First-principles data

HSE06 hybrid DFT gives MgHgS2 (P3m1) a calculated lowest direct band-gap energy E_dir of 1.726 eV and a hole eff. mass (directional harmonic avg.) of 0.409 mₑ. DFT-LDA gives W4SeTe7 (P3m1) (remark: doubtful: it includes the strain energy of another functional's geometry) an E_form of -0.1 eV atom⁻¹.